Q: What does PBEsol give for Y3Sc3CuSi2 (P-62m)?
A: The B_0 is 77 GPa.

Q: What does HSE12 give for hexagonal Mo2Co3Ag (#187)?
A: The calculated band gap is 0.00 eV.

Task: estimate the PBEsol+D3(BJ) result for orthorhombic Na3Sr2CaAsSb2 (#38).
Answer: formation enthalpy -0.88 eV atom⁻¹

Task: estimate the r²SCAN result for trigonal CsBaGaCl6 (#149).
Answer: lowest zone-center optical phonon frequency (negative if imaginary) -30.25 cm⁻¹, ε_∞ (isotropic average) 2.423, direction-averaged n(0) 1.557 and double refraction (n_e − n_o) -0.070